GaAl2PSb2 (space group P3m1), +2.4% biaxial strain in the (0001) plane | PET-OMAD-S (machine-learned potential) | energy relative to the unstrained cell 10.26 meV/atom | mean in-plane stress, positive in tension 2.545 GPa
Zn2HgAsI3 (space group Pm, #6), +1.6% (010) biaxial strain | r2SCAN | energy relative to the unstrained cell 1.899 meV/atom | mean in-plane stress, positive in tension 0.526 GPa
BeCdO2 (space group I-42d, #122), uniaxially strained by +1% along [100] | PBEsol | energy relative to the unstrained cell 0.423 meV/atom | uniaxial stress, positive in tension 1.349 GPa
Mg4Zn2S4TeSe (space group Cm, #8), +1.5% shear, axes [001] and [010] | PBEsol | energy relative to the unstrained cell 0.260 meV/atom | shear stress 0.237 GPa
LiLa2AuO2Se2 (space group P-4m2, #115), +2.4% (001) biaxial strain | MACE-MPA-0 (machine-learned potential) | energy relative to the unstrained cell 8.061 meV/atom | mean in-plane stress, positive in tension 2.696 GPa
SiN2 (space group Pa-3, #205), uniaxially strained by +2% along [111] | r2SCAN+D3(BJ) | energy relative to the unstrained cell 7.905 meV/atom | uniaxial stress, positive in tension 17.36 GPa
Ga3AlN4 (space group I-42m), +2.4% biaxial strain in the (001) plane | GFN1-xTB (tight binding) | energy relative to the unstrained cell 6.573 meV/atom | mean in-plane stress, positive in tension 3.362 GPa
In5GaP5As (space group P3m1, #156), -1% (11-20) biaxial strain | PBEsol | energy relative to the unstrained cell 2.053 meV/atom | mean in-plane stress, positive in tension -1.325 GPa
WO3 (space group Pm-3m, #221), +1.2% (111) biaxial strain | PBEsol | energy relative to the unstrained cell 3.487 meV/atom | mean in-plane stress, positive in tension 3.562 GPa
SiTe2 (space group I-42d, #122), uniaxially strained by +1.6% along [001], zero transverse strain | PBEsol | energy relative to the unstrained cell 0.576 meV/atom | uniaxial stress, positive in tension 0.398 GPa
KInC2O6 (space group R-3, #148), +1.6% (0001) biaxial strain | PBEsol | energy relative to the unstrained cell 2.334 meV/atom | mean in-plane stress, positive in tension 1.778 GPa
LiZnN (space group F-43m), +1% uniaxial strain along [111], other dimensions held | SCAN | energy relative to the unstrained cell 0.607 meV/atom | uniaxial stress, positive in tension 2.282 GPa
Ge2Si (space group P-3m1, #164), (0001) biaxial strain, ε∥ = +1.5%, ε⊥ = 0 | PBEsol | energy relative to the unstrained cell 5.851 meV/atom | mean in-plane stress, positive in tension 2.777 GPa
wurtzite SiGe (space group P6_3mc, #186), -2.4% (0001) biaxial strain | GFN1-xTB (tight binding) | energy relative to the unstrained cell 14.57 meV/atom | mean in-plane stress, positive in tension -4.359 GPa
ZrNbGe2Sb2 (space group P4mm, #99), -3% (001) biaxial strain | MACE-MPA-0 (machine-learned potential) | energy relative to the unstrained cell 34.41 meV/atom | mean in-plane stress, positive in tension -9.508 GPa
MgCdO2 (space group R-3m, #166), (0001) biaxial strain, ε∥ = +2%, ε⊥ = 0 | MS2 | energy relative to the unstrained cell 8.816 meV/atom | mean in-plane stress, positive in tension 6.320 GPa